Computed values

We ran RPBE on Rh_5 cluster on the clean Ta-terminated θ-TaN(0001) surface (no reaction with the surface) (remark: the same calculation in r2SCAN+rVV10 missed its lab check; a larger cell may hold a lower, longer shape) and found that its energy of the heaped or upright form less the flat-lying form is 3.70 eV.
We ran RPBE//PBE0-D3(BJ) on the gas-phase reaction Al(N(CH3)2)2(CH3) → Al(N(CH3)2)2 + CH3 (remark: not checked against measurements) and found that its 298 K enthalpy of reaction is 306.9 kJ/mol.
When the gas-phase dissociative ionization e⁻ + InCl3(OMe2) → InCl3 + Me2O⁺ + 2 e⁻ is calculated with PBE0-D3(BJ)//ωB97X-D3(BJ) (remark: not checked against measurements), the E_th (thermochemical, 0 K) is 10.55 eV.
When tetragonal (P42/nmc) ZrO2 doped with 37.5 at.% Ti (cation basis) (stress-free, Zr20Ti12O64 SQS supercell, one configuration) is calculated with r2SCAN+rVV10 (remark: not checked against measurements; the tetragonal cell is distorted, and is tetragonal only on average), the one third of the trace of the optical dielectric tensor is 5.57.
We ran r2SCAN+rVV10 with PBEsol's Born charges and ε∞ on Sc-doped rutile TiO2 (3 Sc on Ti sites and 1 on interstitial sites per 12 f.u.) (most stable of the configurations considered, sp. gr. P1, a ≤ b (ideal rutile axes), single domain at 0 K, cell fixed at its stress-free shape and volume) (remark: this method missed its lab check; the rutile cell can't hold a distortion that may lower it; undoped rutile TiO2 comes out much too soft) and found that its dielectric constant along c between fields of ±1 MV/cm is 75.8, its electric polarisation induced by a 1 MV/cm field in the less polarisable sense of the c axis is 6.28 μC/cm², its dielectric energy density at 1 MV/cm along the stiffer of the ±c directions is 3.09 J/cm³, its P_ind (1 MV/cm, c axis, softer polarity) is 6.96 μC/cm² and its volumetric energy density stored on charging to 1 MV/cm along c with the softer bias polarity is 3.54 J/cm³.
When aqueous-phase [MoO3(OH)]− (tetrahedral configuration, multiplicity 1) is calculated with B3LYP-D4/C-PCM with 12 explicit outer waters, the average Mo=O bond length is 1.745 Å, the mean Mo–O(hydroxo) distance is 1.869 Å, the average number of solute–outer water hydrogen bonds with the solute as donor is 1 and the average hydrogen-bond number ⟨N_HB⟩ (donor: outer waters, acceptor: solute) is 6.3.
When a freestanding (110)-oriented monoclinic Hf0.5Zr0.5O2 (P21/c) thin film with a thickness of 8 cation layers (layered Hf/Zr ordering, 4 adsorbed H2O per face, 38 Å² surface cell) is calculated with r2SCAN+rVV10 (remark: not checked against measurements; some molecules are loosely bound and turn easily; sensitive to the arrangement of H; the k-mesh can miss a band edge), the IP (surface with the higher vacuum level) is 6.82 eV, the ionisation potential referenced to the lower of the two faces' vacuum levels is 6.70 eV, the electron affinity (EA) at the higher-vacuum-level face is 2.32 eV, the electron affinity of the surface with the lower vacuum level is 2.20 eV and the calculated energy band gap (counting any surface states) is 4.50 eV.
When the reaction C2H4* → CH2CH* + H* on Si-terminated MnP-type RhSi(011) (axes b < a < c) is calculated with rev-vdW-DF2 (remark: this method missed its lab check), the forward activation barrier from the adsorbed reactant is 0.89 eV and the energy of the activated complex relative to the reactant in the gas phase is -0.15 eV.
When an O atom (bonded to 3 In and 1 Zn; 3.25 Å from the defect) at an O vacancy (charge 0; the missing O was bonded to 3 In and 1 Zn; nearest metals In at 1.2 Å, Zn at 2.1 Å, In at 2.3 Å, In at 3.1 Å and In at 3.2 Å) in amorphous In-Zn-O with In:Zn = 1:2 is calculated with LAK on r2SCAN geometries (remark: such values missed their lab check; a learned potential made the glass; the structure isn't a minimum in HSE06), the NQCC C_Q for ¹⁷O is -2.18 MHz.
We ran transition-state theory on RPBE//r2SCAN+rVV10 on the ligand transfer F* + SiHCl(CH3)2 → Cl* + SiHF(CH3)2, which hands Cl to a top Si atom (originally bonded to 3 O and 1 F) on amorphous SiO2 with 4.1×10¹⁴ F atoms/cm² (A = 1.45 nm² per surface cell) (remark: r2SCAN+rVV10 missed its lab check on barriers; one patch of a glass that a learned potential made) and found that its lg(r/s⁻¹) per free surface site at 150 °C, starting from the gas at a pressure of 1 Torr is -26.9, its lg(r/s⁻¹) per free surface site at 250 °C, starting from the gas at a pressure of 1 Torr is -21.7 and its lg(r/s⁻¹) per free surface site at 350 °C, starting from the gas at a pressure of 1 Torr is -18.2.
When interstitial As in rutile GeO2 (space group P42/mnm) is calculated with r2SCAN with HSE06 band edges (remark: a lower state may be missing; the guest may have taken a host atom's site; a further charge may be stable), the most positive thermodynamically stable charge state is 5 e.
When an In atom (bonded to 5 O; 2.87 Å from the defect) at an O vacancy (charge +2; the missing O was bonded to 1 In, 1 Ga and 1 Zn; nearest metals Ga at 1.7 Å, Zn at 2.4 Å, In at 2.9 Å, Zn at 3.1 Å and In at 3.6 Å) in amorphous InGaZnO4 quenched at 270 K/ps is calculated with LAK on r2SCAN geometries (remark: such values missed their lab check, which had only other elements; a learned potential made the glass; the structure isn't a minimum in HSE06), the ¹¹⁵In nuclear quadrupole coupling constant (C_Q) is 300 MHz.
We ran HSE06 on r2SCAN geometries on an O atom (bonded to 2 In and 2 Ga at 1.99 to 2.38 Å) in In-Ga-Zn oxide (amorphous, 3:1:1 metal atomic ratio) (quenched structure 2, no defects) (remark: such values missed their lab check; a learned potential made the glass) and found that its NQCC C_Q for ¹⁷O is 3.08 MHz.
We ran RPBE//rev-vdW-DF2 on the dissociation of adsorbed CH3CH2CH2 into adsorbed CH3CH2CH and H on the Ni/Si-terminated NiSi(111) surface (remark: not checked against measurements) and found that its reaction energy for separately adsorbed reactants and products is 0.31 eV.
When Au on C's site in C (space group Fd-3m) (neutral, 3 unpaired electrons, 1e20 defects/cm³) is calculated with r2SCAN + T-matrix and Boltzmann transport (remark: this method missed its lab check; leaves out scattering by the defect's spin or reorientation), the average phonon-defect scattering rate at 4 THz due to the mass difference only is 34 ns⁻¹, the average phonon-defect scattering rate at 6 THz due to the mass difference only is 1600 ns⁻¹, the average phonon-defect scattering rate at 8 THz due to the mass difference only is 210 ns⁻¹, the average phonon-defect scattering rate at 12 THz due to the mass difference only is 72 ns⁻¹, the average phonon-defect scattering rate at 16 THz due to the mass difference only is 53 ns⁻¹ and the average phonon-defect scattering rate at 24 THz due to the mass difference only is 76 ns⁻¹.
We ran r2SCAN-D4//ωB97X-D3(BJ) on the vapor-phase ligand metathesis of ZrF4 with AlH3 giving ZrHF3 and AlH2F (remark: not checked against measurements) and found that its H(products) − H(reactants) at 298 K is 36.7 kJ/mol.
We ran r2SCAN on the point defect Zn_{i} in zinc-blende SiGe (space group F-43m, No. 216) (alloy with ordered site occupancy, spin-only moment 0 μ_B at charge state +2, 1 μ_B at charge state +1) (remark: one charge would lose its carrier to a band; this method missed its lab check) and found that its E(+/2+) - E_VBM is -0.12 eV and its E_CBM - E(+/2+) is 0.89 eV.
We ran ωB97X-D3(BJ) on the transition state of the gas-phase addition RuO4 + H2 → RuH(O)3(OH) (singlet path) and found that its r_H–H (bond being broken) is 1.00 Å, its Mayer bond order of the breaking H-H bond is 0.41, its length of the forming Ru–H bond is 1.94 Å, its MBO(Ru···H) for the bond being formed is 0.45, its length of the forming H–O bond is 1.27 Å and its MBO(H···O) for the bond being formed is 0.33.
When the gas-phase dissociative electron attachment e⁻ + tBuCHO → (CH3)3CCO⁻ + H (parent molecule: 2,2-dimethylpropanal) is calculated with r2SCAN-D4//ωB97X-D3(BJ) (remark: not checked against measurements), the E_th (thermochemical, 0 K) is 3.27 eV.
When Zr interstitial in a-TaN (largest interstitial voids as initial sites, relaxed, arithmetic mean over sites) is calculated with r2SCAN (remark: a learned potential made the glass), the electrons lost by Zr at its resting site (Bader analysis) is 1.82 e, the V_B(Zr), relaxed site is 12.5 Å³, the magnetic moment of Zr at its equilibrium site is 0.0 μB and the shortest interatomic distance from Zr after relaxation is 2.17 Å.
When H⁻ production by DEA to gas-phase Ga(O)H with GaO as the neutral fragment is calculated with B2GP-PLYP-D3(BJ)//ωB97X-D3(BJ) (remark: not checked against measurements), the E_th (thermochemical, 0 K) is 2.66 eV.
When H_O (one H on an O site) in amorphous In-Ga-Zn oxide with In:Ga:Zn = 4:2:3 (q = -1, H–Zn = 1.57 Å, H–In = 2.08 Å, nearest O at 2.38 Å from H) is calculated with r2SCAN (remark: a learned potential made the glass; this method's wavenumbers just missed their lab check), the highest H vibrational frequency in the harmonic approximation is 1783 cm-1 and the QTAIM charge of H is -0.46 e.
We ran RPBE on the fcc Rh(111) / 7.1 Si atoms per nm² / fcc Rh(111) junction (listed from the bottom up, close-packed rows parallel, the two leads aligned) (remark: the same calculation in r2SCAN missed its lab check; an idealized interface; the parted faces rebuild) and found that its work of separation at the weakest cut is 3.19 J/m2.
We ran CCSD(T)//ωB97X-D3(BJ) on gaseous AlBr2 (name: aluminium dibromide) and found that its adiabatic ionization energy (AIE) is 7.55 eV.